1. Zn$_6$MgS$_7$ (R3m, #160), arsenic substitutional on sulfur (site 7 of 7), 1 in every 21 substituted: r2SCAN cell parameter a 3.824 Å, c lattice constant 66.55 Å, average bond length at the dopant site (4 nearest neighbors) 2.504 Å, relative change in mean atomic volume 0.892 %
2. Al$_3$Rh$_2$Mn (P4/mmm, #123): PBEsol aggregate shear-wave velocity V$_S$ 3.753 km/s, Θ$_D$ (elastic) 530.3 K